When (benzene)(1,3-cyclohexadiene)ruthenium adsorbed on a full inhibitor layer of aniline (bound by aniline → C6H6N* + ½ H2; 1.9 per nm²) on bare Ru(0001) (1.57 nm² cell) is calculated with r²SCAN+rVV10, the shortest distance from the molecule's H to the surface's Ru is 2.50 Å, the height of the precursor's Ru above the undisturbed layer's top heavy atom is 2.6 Å and the net Bader charge of the adsorbed molecule is -0.02 e.